Computed values

Ta$_{2}$W$_{2}$CN$_{3}$ (100) surface (Imm2, orthorhombic), 4.4 Å thick film / DFT (PBEsol) / D(E) averaged from about 0.2 eV below to about 0.2 eV above E$_{F}$ 0.729 states/eV per atom
GeSiCSn (11$\bar{2}$0) surface (R3m, rhombohedral), 3.7 Å thick film / DFT (PBEsol) / surface energy 0.93 J m⁻²
Pt2Mo-type VNi$_{2}$ (001) surface, 15.0 Å thick film / DFT (PBEsol) / work function Φ 4.99 eV
O3-type NaCrS2 (R-3m), (11-20) surface, 8.8 Å film / r2SCAN+rVV10 / net magnetic moment μ 0.75 μB per atom
Sb4Se3Te3 (Pmn21), sheet, 1 layer / HSE06@PBE / computed lowest direct bandgap 0.784 eV
AuTlI$_{4}$ (P2$_{1}$/c, monoclinic), nanosheet, 1 layer thick / TPSS / ionization potential 6.01 eV
GaAlO$_{3}$ (11$\bar{2}$0) surface (R3c, rhombohedral), 4.9 Å thick film / RPBE (remark: doubtful: it includes the strain energy of another functional's geometry) / surface energy 1.42 J m⁻²
InGaSeTe (R3m, rhombohedral), nanosheet, 3-layer slab / r2SCAN+D3(BJ) (remark: doubtful) / ionization potential 5.85 eV
Pb$_{3}$ZrTi$_{2}$O$_{9}$ (Cm, monoclinic), neutral lead on the titanium site (Pb$_\text{Ti}$) (5-fold site), supercell of 30 atoms / DFT (PBEsol) / average outward breathing displacement of the defect's nearest neighbours 0.160 Å / displacement d$_{max}$ of the most displaced host atom 0.397 Å
W$_{3}$Mo (010) surface (P2$_{1}$/m, monoclinic), 8.9 Å thick film / DFT (PBE) / work function Φ 4.78 eV
Ti$_{4}$CoIrNi$_{2}$Si$_{4}$ (Pm, monoclinic) / MACE-MPA-0 (machine-learned potential) / mean atomic volume 13.6 Å^3/atom
rhombohedral MoS$_{2}$, nanosheet, 3-layer slab / DFT-LDA (remark: doubtful) / E$_{vac}$ − E$_{CBM}$ 4.41 eV; vs expt.: MoS2 (P63/mmc): electron affinity 4 eV
TiMo6 (C2/m), (100) surface, 8.9 Å film / EAM (force field) / surface energy 2.50 J m⁻²
Y$_{2}$Sc$_{2}$AlPN$_{4}$ (Imm2, orthorhombic) / LAK (remark: doubtful) / computed maximum bandgap in the neighbourhood of the Fermi energy 0.554 eV
ZrTiO$_{4}$ (100) surface (C2/m, monoclinic), 5.1 Å thick film / DFT (PBE) / surface energy 1.06 J m⁻²
Hf$_{4}$ZnSn (010) surface (C2/m, monoclinic), 3.6 Å thick film / PET-OMat-S (machine-learned potential) / surface energy 1.62 J m⁻²
Li$_{2}$S (Immm, orthorhombic), substitutional bromine on the sulfur site (Br$_\text{S}$), 1-in-8 doping, with +3.6% equibiaxial strain parallel to (110) / DFT (PBEsol) / substitution energy 1.67 eV
LiNbO3-type LiTaO$_{3}$ (11$\bar{2}$0) surface, 5.1 Å thick film / HSE06@PBE / E$_{vac}$ − E$_{CBM}$ 1.84 eV
NaLaO$_{2}$ (001) surface (I4$_{1}$/amd, tetragonal), 14.2 Å thick film / DFT (PBEsol) / average nearest-neighbor distance 2.384 Å / z$_{max}$ − z$_{min}$ of the slab's atomic positions 11.31 Å / minimum distance between any two atoms 2.310 Å
LaB$_{4}$C$_{2}$ (Amm2, orthorhombic), substitutional chlorine on the carbon site (Cl$_\text{C}$), site fraction 1/8 / MACE-MPA-0 (machine-learned potential) / substitution energy 2.54 eV
K$_{3}$TlCl$_{4}$ (Pm$\bar{3}$m, cubic) / DFT (PBEsol) / isotropic aggregate V$_{P}$ 3.446 km/s / transverse wave speed c$_{T}$ in a polycrystalline solid 1.839 km/s / Debye temperature from elastic constants 196.0 K
Ga2NP (P3m1), (11-20) surface, 7.0 Å film / r2SCAN meta-GGA / computed lowest direct bandgap 1.414 eV
HfPtSi (010) surface (Pnma, orthorhombic), 7.7 Å thick film / DFT (PBE) / work function Φ 4.63 eV
LuReNiAl (110) surface (F$\bar{4}$3m, cubic), 8.9 Å thick film / PET-OMat-S (machine-learned potential) / surface energy 0.89 J m⁻²
YScInN$_{3}$ (11$\bar{2}$0) surface (P3m1, trigonal), 10.0 Å thick film / r2SCAN meta-GGA / computed lowest direct bandgap 1.278 eV
In$_{2}$GaAlAs$_{3}$P (010) surface (Cm, monoclinic), 4.1 Å thick film / DFT (PBEsol) / ionization potential 5.35 eV
PtPdGeSi (100) surface (Pmn2$_{1}$, orthorhombic), 5.4 Å thick film / PBE+SOC (remark: doubtful: it includes the strain energy of another functional's geometry) / surface energy 1.25 J m⁻²
Al4TeSSe2 (P3m1) / DFT-LDA / compression modulus 31 GPa
L12 Ni3Fe (Pm-3m), (111) surface, 8.2 Å film / WC (remark: doubtful) / spin polarisation near the Fermi level -65.70 %
tetragonal LaOCl (P4/nmm), S substituting for Cl, 1 in 16 / r2SCAN meta-GGA / length of lattice vector a 4.116 Å / lattice parameter c 6.973 Å / average nearest-neighbor distance at the 18-coordinate dopant site 3.482 Å / change in average atomic volume 0.218 %
ZrSiS (P4/nmm, tetragonal) / r2SCAN meta-GGA / formation enthalpy -1.36 eV atom⁻¹
NaLaNi4Si2 (P-6m2), neutral La interstitial, 32-atom cell, from the pure elements / r2SCAN meta-GGA / defect formation energy -1.87 eV